According to harmonic transition-state theory on optB88-vdW//rev-vdW-DF2, CH3C(O)CHCHCHC(ads) → CH2C(O)CHCHCHC(ads) + H(ads) on the Rh(211) surface (remark: the same calculation in rev-vdW-DF2 missed its lab check on barriers) has a log10 of the rate constant of the forward reaction in s⁻¹ at 200 °C of 5.2, a log10 of the rate constant of the forward reaction in s⁻¹ at 300 °C of 6.6, a log10 of the rate constant of the forward reaction in s⁻¹ at 400 °C of 7.5 and a base-10 logarithm of the per-site reverse rate constant in s⁻¹ at 300 °C and unit coverages of 7.1.
At the harmonic transition-state theory on RPBE//rev-vdW-DF2 level, breakdown of Hf(NH)Br2 already adsorbed on Hf/N-terminated HfN(100) into HfBr2* and NH* (remark: the program warned about an electronic state) shows a log10 of the rate constant of the forward reaction in s⁻¹ at 200 °C of -8.9, a log10 of the rate constant of the forward reaction in s⁻¹ at 300 °C of -5.1, a log10 of the rate constant of the forward reaction in s⁻¹ at 400 °C of -2.4 and a base-10 logarithm of the per-site reverse rate constant in s⁻¹ at 300 °C and unit coverages of 6.0.
According to harmonic transition-state theory on r2SCAN+rVV10//rev-vdW-DF2, CHC(a) → C2(a) + H(a) on CoSi(100)-Co/Si (remark: the same calculation in rev-vdW-DF2 missed its lab check on barriers; the slab's lower magnetic state isn't used) has a log10 of the rate constant of the forward reaction in s⁻¹ at 200 °C of 6.5, a log10 of the rate constant of the forward reaction in s⁻¹ at 300 °C of 7.6, a log10 of the rate constant of the forward reaction in s⁻¹ at 400 °C of 8.4 and a base-10 logarithm of the per-site reverse rate constant in s⁻¹ at 300 °C and unit coverages of 10.1.
At the harmonic transition-state theory on optB88-vdW//rev-vdW-DF2 level, the CH3C(O)CHCHCHCHCH* + O* → CH2C(O)CHCHCHCHCH* + OH* step on the (110) surface of Mo (remark: the same calculation in rev-vdW-DF2 missed its lab check on barriers; the barrier may be too low, as DFT didn't follow the whole path) shows a log10 of the forward rate constant in site⁻¹ s⁻¹ at 200 °C and unit coverages of -1.5, a log10 of the forward rate constant in site⁻¹ s⁻¹ at 300 °C and unit coverages of 0.9, a log10 of the forward rate constant in site⁻¹ s⁻¹ at 400 °C and unit coverages of 2.6 and a base-10 logarithm of the per-site reverse rate constant in s⁻¹ at 300 °C and unit coverages of 5.9.
At the harmonic transition-state theory on r2SCAN+rVV10//rev-vdW-DF2 level, the reaction Ti(cyclo[CCHCHCHCHCH])* → Ti* + cyclo[CCHCHCHCHCH]* on Si-terminated C54-TiSi2(111) (remark: the same calculation in rev-vdW-DF2 missed its lab check on barriers; only an estimate, as no saddle converged) shows a log10 of the rate constant of the forward reaction in s⁻¹ at 200 °C of 2.5, a log10 of the rate constant of the forward reaction in s⁻¹ at 300 °C of 4.5, a log10 of the rate constant of the forward reaction in s⁻¹ at 400 °C of 5.8 and a base-10 logarithm of the per-site reverse rate constant in s⁻¹ at 300 °C and unit coverages of 11.5.
At the harmonic transition-state theory on RPBE//rev-vdW-DF2 level, breakdown of CH3N(CH2)CH2 already adsorbed on Al/Sc-terminated Al3Sc(111) into CH3NCH2* and CH2* shows a log10 of the rate constant of the forward reaction in s⁻¹ at 200 °C of 0.1, a log10 of the rate constant of the forward reaction in s⁻¹ at 300 °C of 2.4, a log10 of the rate constant of the forward reaction in s⁻¹ at 400 °C of 4.0 and a base-10 logarithm of the per-site reverse rate constant in s⁻¹ at 300 °C and unit coverages of -5.3.
According to harmonic transition-state theory on r2SCAN+rVV10//rev-vdW-DF2, splitting of chemisorbed CH2NCH into adsorbed CHNCH and a hydrogen adatom on Si-terminated CoSi2(111) (remark: the same calculation in rev-vdW-DF2 missed its lab check on barriers) has a log10 of the rate constant of the forward reaction in s⁻¹ at 200 °C of 9.2, a log10 of the rate constant of the forward reaction in s⁻¹ at 300 °C of 9.9, a log10 of the rate constant of the forward reaction in s⁻¹ at 400 °C of 10.4 and a base-10 logarithm of the per-site reverse rate constant in s⁻¹ at 300 °C and unit coverages of 9.4.
At the harmonic transition-state theory on rev-vdW-DF2 level, the Ru(10-11) surface reaction C6H6* + O* → c-CCHCHCHCHCH* + OH* (remark: this method missed its lab check on barriers) shows a log10 of the forward rate constant in site⁻¹ s⁻¹ at 200 °C and unit coverages of -1.8, a log10 of the forward rate constant in site⁻¹ s⁻¹ at 300 °C and unit coverages of 0.8, a log10 of the forward rate constant in site⁻¹ s⁻¹ at 400 °C and unit coverages of 2.6 and a base-10 logarithm of the per-site reverse rate constant in s⁻¹ at 300 °C and unit coverages of 5.0.
At the harmonic transition-state theory on rev-vdW-DF2 level, AlH(CH3)2Cl(a) → AlH(CH3)2(a) + Cl(a) on IrAl(110)-Al/Ir (remark: this method missed its lab check on barriers; a bond is so stretched that an adsorbate may be little more than its pieces) shows a log10 of the rate constant of the forward reaction in s⁻¹ at 200 °C of 9.5, a log10 of the rate constant of the forward reaction in s⁻¹ at 300 °C of 10.1, a log10 of the rate constant of the forward reaction in s⁻¹ at 400 °C of 10.6 and a base-10 logarithm of the per-site reverse rate constant in s⁻¹ at 300 °C and unit coverages of 10.0.
At the harmonic transition-state theory on optB88-vdW//rev-vdW-DF2 level, the reaction Cu(hfac)(vtms)* + O* → Cu(CF3C(O)CC(CF3)O)(vtms)* + OH* on Cu(111) (hfac: hexafluoroacetylacetonate, vtms: vinyltrimethylsilane, SiC5H12) (remark: the same calculation in rev-vdW-DF2 missed its lab check on barriers) shows a log10 of the forward rate constant in site⁻¹ s⁻¹ at 200 °C and unit coverages of -1.8, a log10 of the forward rate constant in site⁻¹ s⁻¹ at 300 °C and unit coverages of 0.7, a log10 of the forward rate constant in site⁻¹ s⁻¹ at 400 °C and unit coverages of 2.4 and a base-10 logarithm of the per-site reverse rate constant in s⁻¹ at 300 °C and unit coverages of 0.9.
According to harmonic transition-state theory on rev-vdW-DF2, CH2NH(a) → CHNH(a) + H(a) on NiSi(111)-Ni/Si (remark: this method missed its lab check on barriers) has a log10 of the rate constant of the forward reaction in s⁻¹ at 200 °C of 5.8, a log10 of the rate constant of the forward reaction in s⁻¹ at 300 °C of 7.1, a log10 of the rate constant of the forward reaction in s⁻¹ at 400 °C of 8.0, a base-10 logarithm of the per-site reverse rate constant in s⁻¹ at 300 °C and unit coverages of 7.2 and a log10 of the reactive sticking probability at 300 °C of 0.0.
According to harmonic transition-state theory on RPBE//rev-vdW-DF2, the reaction SiClF* → SiCl* + F* on Si/Ti-terminated Ti5Si3(0001) (remark: the program warned about an electronic state; the barrier may be too low, as DFT didn't follow the whole path) has a log10 of the rate constant of the forward reaction in s⁻¹ at 200 °C of 9.6, a log10 of the rate constant of the forward reaction in s⁻¹ at 300 °C of 10.2 and a log10 of the rate constant of the forward reaction in s⁻¹ at 400 °C of 10.6.
At the harmonic transition-state theory on r2SCAN+rVV10//rev-vdW-DF2 level, scission of CH3CH2CH2* into CH3CHCH2* and H* on γ-TiAl(110) terminated by Al (remark: the same calculation in rev-vdW-DF2 missed its lab check on barriers; the slab's lower magnetic state isn't used) shows a log10 of the rate constant of the forward reaction in s⁻¹ at 200 °C of 4.1, a log10 of the rate constant of the forward reaction in s⁻¹ at 300 °C of 5.6, a log10 of the rate constant of the forward reaction in s⁻¹ at 400 °C of 6.6 and a base-10 logarithm of the per-site reverse rate constant in s⁻¹ at 300 °C and unit coverages of 3.9.
According to harmonic transition-state theory on r2SCAN+rVV10//rev-vdW-DF2, the decomposition step of surface-bound cyclic C(CH3)CH2CH2CH2CH to cyclic C(CH3)CH2CH2CHCH plus adsorbed H on Ir(111) (remark: the same calculation in rev-vdW-DF2 missed its lab check on barriers) has a log10 of the rate constant of the forward reaction in s⁻¹ at 200 °C of 9.8, a log10 of the rate constant of the forward reaction in s⁻¹ at 300 °C of 10.4, a log10 of the rate constant of the forward reaction in s⁻¹ at 400 °C of 10.9, a base-10 logarithm of the per-site reverse rate constant in s⁻¹ at 300 °C and unit coverages of 5.3 and a log10 of the reactive sticking probability at 300 °C of 0.0.
According to harmonic transition-state theory on rev-vdW-DF2, the reaction CH3CHC* → CH2CHC* + H* on Si-terminated TiSi(210) (axes b < c < a) (remark: this method missed its lab check on barriers) has a log10 of the rate constant of the forward reaction in s⁻¹ at 200 °C of 8.4, a log10 of the rate constant of the forward reaction in s⁻¹ at 300 °C of 9.1, a log10 of the rate constant of the forward reaction in s⁻¹ at 400 °C of 9.5 and a base-10 logarithm of the per-site reverse rate constant in s⁻¹ at 300 °C and unit coverages of 9.4.
According to harmonic transition-state theory on r2SCAN+rVV10//rev-vdW-DF2, AlFI2(a) → AlFI(a) + I(a) on NiAl(110)-Al/Ni (remark: the same calculation in rev-vdW-DF2 missed its lab check on barriers; a bond is so stretched that an adsorbate may be little more than its pieces) has a log10 of the rate constant of the forward reaction in s⁻¹ at 200 °C of 10.0, a log10 of the rate constant of the forward reaction in s⁻¹ at 300 °C of 10.4 and a log10 of the rate constant of the forward reaction in s⁻¹ at 400 °C of 10.7.
According to harmonic transition-state theory on RPBE//rev-vdW-DF2, Al(CH3CH(CH2)CH3)3Cl* → Al(CH3CH(CH2)CH3)3* + Cl* on the Al/Rh-terminated RhAl(110) surface (remark: the barrier may be too low, as DFT didn't follow the whole path) has a log10 of the rate constant of the forward reaction in s⁻¹ at 200 °C of 9.8, a log10 of the rate constant of the forward reaction in s⁻¹ at 300 °C of 10.5, a log10 of the rate constant of the forward reaction in s⁻¹ at 400 °C of 10.9 and a base-10 logarithm of the per-site reverse rate constant in s⁻¹ at 300 °C and unit coverages of 10.3.
According to harmonic transition-state theory on r2SCAN+rVV10//rev-vdW-DF2, the reaction Ta(NH2)I3* → Ta(NH)I3* + H* on N-terminated ε-TaN(10-11) (remark: the same calculation in rev-vdW-DF2 missed its lab check on barriers; the barrier may be far too high, as the path may not begin at the reactant's lowest pose; no saddle was found on the path; a reactant or product has no intact minimum; further bonds break past the saddle) has a log10 of the rate constant of the forward reaction in s⁻¹ at 200 °C of 6.6, a log10 of the rate constant of the forward reaction in s⁻¹ at 300 °C of 7.8 and a log10 of the rate constant of the forward reaction in s⁻¹ at 400 °C of 8.7.
According to harmonic transition-state theory on RPBE//rev-vdW-DF2, splitting of chemisorbed COOH into adsorbed CO2 and a hydrogen adatom on Al-terminated Al3Ta(110) (remark: further bonds break past the saddle) has a log10 of the rate constant of the forward reaction in s⁻¹ at 200 °C of 1.7, a log10 of the rate constant of the forward reaction in s⁻¹ at 300 °C of 3.6, a log10 of the rate constant of the forward reaction in s⁻¹ at 400 °C of 4.9 and a base-10 logarithm of the per-site reverse rate constant in s⁻¹ at 300 °C and unit coverages of 4.4.
According to harmonic transition-state theory on rev-vdW-DF2, the reaction Al(CH3CH(CH3)O)I2* → AlI2* + CH3CH(CH3)O* on Al-terminated Al3Ti(110) (remark: this method missed its lab check on barriers) has a log10 of the rate constant of the forward reaction in s⁻¹ at 200 °C of 4.5, a log10 of the rate constant of the forward reaction in s⁻¹ at 300 °C of 6.0, a log10 of the rate constant of the forward reaction in s⁻¹ at 400 °C of 7.0, a base-10 logarithm of the per-site reverse rate constant in s⁻¹ at 300 °C and unit coverages of 9.1 and a log10 of the reactive sticking probability at 300 °C of 0.0.
At the harmonic transition-state theory on RPBE//rev-vdW-DF2 level, CCHCHO(ads) → CCHCO(ads) + H(ads) on the Co(0001) surface shows a log10 of the rate constant of the forward reaction in s⁻¹ at 200 °C of 6.4, a log10 of the rate constant of the forward reaction in s⁻¹ at 300 °C of 7.5, a log10 of the rate constant of the forward reaction in s⁻¹ at 400 °C of 8.3 and a base-10 logarithm of the per-site reverse rate constant in s⁻¹ at 300 °C and unit coverages of 8.7.
At the harmonic transition-state theory on optB88-vdW//rev-vdW-DF2 level, the reaction SiHCl* → SiH* + Cl* on Si-terminated tetragonal WSi2(112) (remark: the same calculation in rev-vdW-DF2 missed its lab check on barriers) shows a log10 of the rate constant of the forward reaction in s⁻¹ at 200 °C of 9.6, a log10 of the rate constant of the forward reaction in s⁻¹ at 300 °C of 10.0 and a log10 of the rate constant of the forward reaction in s⁻¹ at 400 °C of 10.4.
At the harmonic transition-state theory on optB88-vdW//rev-vdW-DF2 level, scission of SiCl3I* into SiCl3* and I* on the (100) face of the δ phase of Ni2Si terminated by Ni (axes b < a < c) (remark: the same calculation in rev-vdW-DF2 missed its lab check on barriers) shows a log10 of the rate constant of the forward reaction in s⁻¹ at 200 °C of 8.9, a log10 of the rate constant of the forward reaction in s⁻¹ at 300 °C of 9.6, a log10 of the rate constant of the forward reaction in s⁻¹ at 400 °C of 10.2, a base-10 logarithm of the per-site reverse rate constant in s⁻¹ at 300 °C and unit coverages of -4.4 and a log10 of the reactive sticking probability at 300 °C of 0.0.
At the harmonic transition-state theory on optB88-vdW//rev-vdW-DF2 level, splitting of chemisorbed MoOI into adsorbed MoO and an iodine adatom on Si-terminated Mo3Si(110) (remark: the same calculation in rev-vdW-DF2 missed its lab check on barriers) shows a log10 of the rate constant of the forward reaction in s⁻¹ at 200 °C of 6.3, a log10 of the rate constant of the forward reaction in s⁻¹ at 300 °C of 7.4, a log10 of the rate constant of the forward reaction in s⁻¹ at 400 °C of 8.1 and a base-10 logarithm of the per-site reverse rate constant in s⁻¹ at 300 °C and unit coverages of 12.2.
According to harmonic transition-state theory on RPBE//rev-vdW-DF2, SiCl3I(a) → SiCl2I(a) + Cl(a) on the Si-terminated (112) face of the tetragonal polymorph of MoSi2 (remark: the reactant is unbound in this method, so this means little) has a log10 of the rate constant of the forward reaction in s⁻¹ at 200 °C of 5.2, a log10 of the rate constant of the forward reaction in s⁻¹ at 300 °C of 6.7 and a log10 of the rate constant of the forward reaction in s⁻¹ at 400 °C of 7.7.
At the harmonic transition-state theory on rev-vdW-DF2 level, the reaction Al(N(CH3)2)2(Me-amd)* → Al(N(CH3)2)2* + Me-amd* on Al-terminated θ-CuAl2(001) (Me-amd: N,N'-dimethylacetamidinate) (remark: this method missed its lab check on barriers) shows a log10 of the rate constant of the forward reaction in s⁻¹ at 200 °C of 6.9, a log10 of the rate constant of the forward reaction in s⁻¹ at 300 °C of 8.4, a log10 of the rate constant of the forward reaction in s⁻¹ at 400 °C of 9.4, a base-10 logarithm of the per-site reverse rate constant in s⁻¹ at 300 °C and unit coverages of 4.5 and a log10 of the reactive sticking probability at 300 °C of 0.0.
According to harmonic transition-state theory on RPBE//rev-vdW-DF2, the reaction Mo(N(CH3)2)* → Mo(CH3NCH2)* + H* on Mo/N-terminated β-Mo2N(001) (remark: the barrier may be too low, as DFT didn't follow the whole path) has a log10 of the rate constant of the forward reaction in s⁻¹ at 200 °C of 9.7, a log10 of the rate constant of the forward reaction in s⁻¹ at 300 °C of 10.5, a log10 of the rate constant of the forward reaction in s⁻¹ at 400 °C of 11.0 and a base-10 logarithm of the per-site reverse rate constant in s⁻¹ at 300 °C and unit coverages of 10.3.
According to harmonic transition-state theory on RPBE//rev-vdW-DF2, the step c-[CCH2CHCHCHCHCHCH](ad) → c-[CCH2CCHCHCHCHCH](ad) + H(ad) on the Si-terminated (011) facet of PtSi (b < a < c) has a log10 of the rate constant of the forward reaction in s⁻¹ at 200 °C of -1.5, a log10 of the rate constant of the forward reaction in s⁻¹ at 300 °C of 1.0, a log10 of the rate constant of the forward reaction in s⁻¹ at 400 °C of 2.8 and a base-10 logarithm of the per-site reverse rate constant in s⁻¹ at 300 °C and unit coverages of 2.2.
At the harmonic transition-state theory on RPBE//rev-vdW-DF2 level, H abstraction from adsorbed SiH3OC(CH3)(CHC(CH3)(O)), giving SiH2OC(CH3)(CHC(CH3)(O))* + H*, on Pt(111) (remark: a lower, chelated state may have been missed; it probably has a faster way to split; the saddle is mainly another motion than the bond's breaking; the reactant is unbound in this method, so this means little) shows a log10 of the rate constant of the forward reaction in s⁻¹ at 200 °C of 11.9, a log10 of the rate constant of the forward reaction in s⁻¹ at 300 °C of 11.9 and a log10 of the rate constant of the forward reaction in s⁻¹ at 400 °C of 12.0.
At the harmonic transition-state theory on rev-vdW-DF2 level, the reaction SiClI* → SiCl* + I* on Si-terminated TaSi2(10-12) (remark: this method missed its lab check on barriers) shows a log10 of the rate constant of the forward reaction in s⁻¹ at 200 °C of 12.3, a log10 of the rate constant of the forward reaction in s⁻¹ at 300 °C of 12.4 and a log10 of the rate constant of the forward reaction in s⁻¹ at 400 °C of 12.4.
According to harmonic transition-state theory on r2SCAN+rVV10//rev-vdW-DF2, the RuO3(OH)* + H* -> RuO3* + H2O* step on the Ru/Si-terminated CsCl-type RuSi(110) slab (remark: the same calculation in rev-vdW-DF2 missed its lab check on barriers; the saddle is only one stage's, and another may be higher; DFT didn't follow the whole path; a reactant or product has no intact minimum) has a log10 of the forward rate constant in site⁻¹ s⁻¹ at 200 °C and unit coverages of -8.2, a log10 of the forward rate constant in site⁻¹ s⁻¹ at 300 °C and unit coverages of -4.4 and a log10 of the forward rate constant in site⁻¹ s⁻¹ at 400 °C and unit coverages of -1.8.
At the harmonic transition-state theory on RPBE//rev-vdW-DF2 level, the reaction SiHBr2* → SiHBr* + Br* on Si-terminated NbSi2(10-12) (remark: no saddle, as the path falls straight to the products) shows a log10 of the rate constant of the forward reaction in s⁻¹ at 200 °C of 11.4, a log10 of the rate constant of the forward reaction in s⁻¹ at 300 °C of 11.6, a log10 of the rate constant of the forward reaction in s⁻¹ at 400 °C of 11.7 and a base-10 logarithm of the per-site reverse rate constant in s⁻¹ at 300 °C and unit coverages of 5.6.